At the DFT (PBEsol) level, K4Ag3AuZr2S8 in C2 (+1.6% uniaxial strain along [001], other dimensions held) shows a CBM effective mass of 0.36 m0.

According to MS0, GeO$_8$Sr$_4$Ti in Cmmm (remark: doubtful) has a CBM effective mass of 1.80 m0.

At the HSE06 hybrid DFT level, Ga$_2$Sb$_2$SeTe$_5$ in P1 shows a CBM effective mass of 0.61 m0.

According to r2SCAN meta-GGA, Br$_2$O$_2$Pb$_3$ in C2/m (remark: doubtful) has a CBM effective mass of 0.41 m0.